Calculated properties

Task: estimate the r2SCAN on r2SCAN+rVV10 geometries result for the reaction Si-C + HCl → Si-Cl + H-C of one molecule with one Si-C bond in a-SiCN:H with 39 at.% H (modeled as Si<sub>36</sub>N<sub>22</sub>C<sub>28</sub>H<sub>54</sub>) (mean over 2 typical bonds) (remark: barely checked against measurements; the glass is a bond-switching model; probably about 0.2 eV too low, to judge by coupled cluster on molecules; many such bonds gave no path; the molecule may have easier ways to react).
Answer: transition-state energy (relative to the free gas and the empty glass) 2.22 eV and activation barrier (from the molecule's lowest state beside the bond) 2.27 eV

Q: What does RPBE give for silicon at the (110) twist boundary (Σ3) of bcc molybdenum (1.19 solute atoms per nm²) (remark: the same calculation in r2SCAN missed its lab check)?
A: The segregation energy from its most stable site in bulk Mo (negative if bound) (most stable site) is -0.13 eV.

Task: estimate the RPBE on r2SCAN+rVV10 geometries result for a short-circuited thin-film capacitor of (001)-oriented P4mm BaTiO<sub>3</sub> contacted by the RuO<sub>2</sub> planes of two SrRuO<sub>3</sub>(001) electrodes (17 cation planes thick, ending in BaO, cubic perovskite SrRuO3 strained to fit the film, abrupt single-domain model, with Ca in place of all the outermost cations at its top interface, polarized away from the top interface) (remark: not checked against measurements; sensitive to spin; a band edge is near the Fermi level in r2SCAN+rVV10, so carriers may spill into the film; sensitive to spin in the reference capacitor).
Answer: shift of the top interface's electron barrier from the stoichiometric interface's 0.01 eV

Task: estimate the PBE0-D3(BJ) on r2SCAN+rVV10 geometries result for the reaction Si-N + HCl → Si-Cl + H-N of one molecule with one Si-N bond in a-SiOCN containing 11 at.% H (Si<sub>40</sub>O<sub>40</sub>N<sub>18</sub>C<sub>10</sub>H<sub>14</sub> cell) (at one 1.74 Å bond picked as typical, with the attacked Si bonded to 3 O and 1 N, and the leaving N to 1 H and 2 Si at angles of 107° and 139° to the bond) (remark: not checked against measurements; the glass is a bond-switching model).
Answer: energy of the molecule beside the bond before it reacts (relative to the free gas and the empty glass) -0.50 eV

Task: estimate the B2GP-PLYP-D3(BJ)//ωB97X-D3(BJ) result for the Sr(O<sub>2</sub>CH)⁺ + O<sub>2</sub>CH + 2e⁻ channel in electron ionization of gas-phase Sr(O<sub>2</sub>CH)<sub>2</sub> (remark: not checked against measurements).
Answer: thermochemical threshold energy at 0 K 10.93 eV

Q: What does transition-state theory on PBE0-D3(BJ) give for the gas-phase reaction ZnH(CF3) → Zn + CHF3 (remark: not checked against measurements)?
A: The log10 of the high-pressure rate constant in s⁻¹ (200 °C) is -20.0, the log10 of the high-pressure rate constant in s⁻¹ (300 °C) is -14.0 and the log10 of the high-pressure rate constant in s⁻¹ (400 °C) is -9.8.

Task: estimate the PBE0-D3(BJ)//ωB97X-D3(BJ) result for the gas-phase dissociative electron attachment e⁻ + SiMe3(O2CH) → SiMe2(O2CH) + CH3⁻ (remark: not checked against measurements).
Answer: thermochemical threshold energy at 0 K 3.90 eV

Q: What does rev-vdW-DF2 give for the band of the bend of CH bonded to two C and Hf (the 5th highest in wavenumber of 5 such; 3 modes per cell) at the reacting site after the step N-H* + HfCp(NMe2)3 → N-Hf(C5H5)(NMe2)2* + HNMe2 on (0001)-oriented β-Si<sub>3</sub>N<sub>4</sub> with 6.0 NH<sub>2</sub> and 6.0 NH surface species per nm² (1.5 nm² cell) (remark: such values missed their lab check in r2SCAN+rVV10; the product may have lower forms)?
A: The harmonic wavenumber (intensity-weighted mean) is 788 cm-1.

Q: What does PBE0-D3(BJ)//ωB97X-D3(BJ) give for the gas-phase dissociative ionization e⁻ + TiCp(OMe)2 → TiCp(OMe)⁺ + OCH3 + 2 e⁻ (remark: not checked against measurements)?
A: The thermochemical threshold energy at 0 K is 10.18 eV.

Q: What does r2SCAN give for Ge on P's site in zinc-blende AlP (F-43m) (remark: the spin is unsure)?
A: The unpaired electrons (charge 0) is 1, the unpaired electrons (charge -1) is 0.0 and the local moment on the Ge atom (charge 0, in its PAW sphere) is 0.22 μB.

Q: What does r2SCAN give for Li-Si co-doped wurtzite GaN with 2.08% Li and 4.17% Si on the cation sites (stress-free, one quasi-random Ga45Si2LiN48 cell) (remark: not checked against measurements)?
A: The lattice constant a is 3.174 Å and the lattice constant c is 5.167 Å.

Q: What does r2SCAN give for an O atom (bonded to 1 In, 2 Ga and 1 Zn; 2.79 Å from the defect) at an O vacancy holding one H (charge +1; as H on metal; the missing O was bonded to 2 In and 1 Ga; nearest metals In at 2.1 Å, In at 2.4 Å, Zn at 2.6 Å, Ga at 2.7 Å and Zn at 3.1 Å) in a-InGaZnO (In:Ga:Zn = 2:1:1) (remark: not checked against measurements; a learned potential made the glass; without the cell's charged background, about 0.2 eV higher per unit of positive charge; with the core hole its sign may differ)?
A: The initial-state O 1s binding-energy shift (relative to its element's mean in the defect-free film) is 0.86 eV and the initial-state O 1s binding-energy shift (relative to the same atom without the defect) is 0.18 eV.